With r2SCAN, we obtain for LiSbSn [P4/nmm] an enthalpy of formation of -0.3 eV atom⁻¹.

Calculations on NaCuAl2Te4 [I-4] with r2SCAN yield an enthalpy of formation of -0.6 eV atom⁻¹.